Simulation summary

At the PBEsol level, the (010) InAl3P3As surface [Cm, monoclinic] (9.9 Å thick film) shows a surface formation energy of 0.86 J/m^2. According to r2SCAN, the (010) Hg2Zn3Te5 surface [Cm, monoclinic] (8.8 Å thick film) has a VBM depth below vacuum of 5.33 eV.